DD-PBE0 on HSE06 geometries run on monoclinic ZrO2, pair made of a F interstitial and Nb substituting for Zr, charge -1, spin 1/2, about C1 symmetry, nucleus: F with 3 Zr at 2.19 to 2.40 Å and 4 O at 2.29 to 2.45 Å, part of the defect, 3.31 Å from the atom with the most spin finished: isotropic ¹⁹F hyperfine coupling constant = -3.07 MHz, anisotropic hf coupling A_aniso of ¹⁹F (A∥ = A_iso + 2A_aniso) = 2.65 MHz, spin density integrated over the atom's Voronoi cell = 0.004 electrons
PBEsol run on (0001) surface of β-Si3N4 bearing 6.0 NH2 and 6.0 NH per square nanometer, band of the Si-N stretch of NH2 bonded to Si (the higher in wavenumber of 2 such; 2 modes per cell) at the reacting site after the step N-H* + Hf(NEtMe)4 → N-Hf(NEtMe)3* + HNEtMe, in-plane cell area of 1.5 nm² (remark: not checked against measurements; the product may have lower forms; rough, from few k-points) finished: infrared band strength per cell, summed over the two in-plane axes = 260 km/mol
RPBE//rev-vdW-DF2 run on Si3H8 adsorbed on the Si-terminated (111) face of C54-type TiSi2 after preadsorption of 15.4 F atoms per nm², in-plane cell area 1.36 nm² (remark: the same calculation in rev-vdW-DF2 missed its lab check on clean surfaces; the surface itself rearranges; the layer rearranges into a lower form than its reference; an adsorbed state may be short-lived; it may split as it lands; the layer has a lower arrangement that the search missed; may include a further rebuilding of the surface; it binds differently on the clean surface) finished: adsorption energy difference from the bare surface (positive if weaker) = -0.27 eV
rev-vdW-DF2 run on TiN(100) (bare), band of the Ti-O stretch of O bonded to Mo and Ti (mixed with the Mo-O stretch of O bonded to Mo and Ti; the higher in wavenumber of 2 such; one mode per cell) at the reacting site after the step MoO2Cl2 → MoO2Cl* + Cl*, in-plane cell area of 1.2 nm² (remark: the product may have lower forms) finished: mean length of the bonds involved in the stretch = 1.967 Å
r2SCAN run on amorphous indium gallium zinc oxide with an atomic ratio of In:Ga:Zn = 3:2:1, O atom (bonded to 1 In and 2 Ga; 2.76 Å from the defect) at interstitial H (charge +1; as a hydroxyl; nearest metals Ga at 2.5 Å, In at 2.6 Å, Ga at 2.6 Å, In at 2.7 Å and In at 2.8 Å) (remark: such values missed their lab check; a learned potential made the glass) finished: ¹⁷O quadrupole coupling C_Q (eQV_zz/h) = 3.88 MHz, electric field gradient asymmetry parameter = 0.83
r²SCAN-D4//ωB97X-D3(BJ) run on the gas-phase dissociative ionization e⁻ + NbF5(py) → NbF5⁺ + pyridine + 2 e⁻, py: pyridine (remark: not checked against measurements) finished: thermodynamic threshold (T = 0 K) = 14.49 eV
LAK on r²SCAN geometries run on InGaZnO4 (R3m) with La on 11.1% of the Zn sites (1.4×10²¹ cm⁻³), crystal with Ga and Zn in separate layers, periodic array of neutral dopants, at the undoped r2SCAN lattice, no spin-orbit coupling (remark: not checked against measurements) finished: dopant-induced VB edge shift (host-core reference) = -0.186 eV, spectral weight retained by the valence band edge = 79 %, percentage contribution of lanthanum to the valence band maximum (VBM) = 0.4 %, doping-induced conduction band edge shift (aligned at the host cores) = 0.053 eV, Bloch spectral weight of the CB edge = 94 %, lanthanum character of the conduction band edge = 0.8 %
r²SCAN on r²SCAN+rVV10 geometries run on As2Se3 with an amorphous structure, reaction As-Se + HCl → As-Cl + H-Se of one molecule with one As-Se bond, minimum over the sampled bonds of this type (remark: barely checked against measurements; a learned potential made the glass; probably about 0.2 eV too low, to judge by coupled cluster on molecules; the attacked bond doesn't fully break) finished: ΔE‡ (relative to the separated gas molecule and glass) = 0.59 eV
PBE0-D3(BJ) on r²SCAN+rVV10 geometries run on Y2O3 with an amorphous structure, one H2 molecule, lowest-energy solute site in one amorphous cell, centred 2.44 Å from the nearest atom of the solute-free host, minimum solute–host separation r(H–O) = 2.27 Å (remark: not checked against measurements; a learned potential made the glass; for the intact gas, which may also react with the glass) finished: E_sol (vs. free gas, < 0 if bound) = -0.02 eV
PBEsol run on H:Si0.5Ge0.5(100)-2×1 with both atoms of every dimer singly H-terminated, band of the skeletal bend at N bonded to two C and Hf (mixed with the skeletal bend at Hf bonded to three N and Si; 3 modes per cell) at the reacting site after the step Si-H* + Hf(NEtMe)4 → Si-Hf(NEtMe)3* + HNEtMe, in-plane cell area of 1.2 nm² (remark: one random arrangement of the alloy; the product may have lower forms) finished: intensity-weighted ⟨ν̃_harm⟩ = 400 cm^-1
transition-state theory on ωB97M-V//r²SCAN+rVV10 with a CCSD(T) cluster correction run on amorphous SiO2 with 1.4 free OH per nm², ligand transfer O* + BBr3 → O-BBr2* + Br*, which hands Br to a top Si atom (originally bonded to 4 O), 1.45 nm² cell (remark: not checked against measurements; one patch of a glass that a learned potential made; the site is in a strained three-membered ring; the surface is metastable, as it has a lower form; this method's largest rise lies between other states) finished: lg(r/s⁻¹) per free surface site at 150 °C, starting from the gas at a pressure of 1 Torr = 2.8, lg(r/s⁻¹) per free surface site at 250 °C, starting from the gas at a pressure of 1 Torr = 2.4, lg(r/s⁻¹) per free surface site at 350 °C, starting from the gas at a pressure of 1 Torr = 2.2
LDA on r²SCAN+rVV10 geometries run on a free-standing (-111) film of 6 cation layers cut from monoclinic (P21/c) Hf0.5Zr0.5O2, Hf and Zr in alternate planes, bare, doped with 1 Y for Hf and 1 interstitial H per 44 Å² cell, dopants in the second cation layer (remark: the same calculation in r2SCAN+rVV10 missed its lab check) finished: Y segregation energy relative to the slab centre (negative if favourable) = 0.000 eV per Y